Simulation summary

- BaSrTaNbO7 [P1, no. 1]: SG4 (remark: doubtful: it includes the strain energy of another functional's geometry) mixing energy relative to Sr2TaNbO7 and Ba2TaNbO7 in the Cm structure 10.04 meV/atom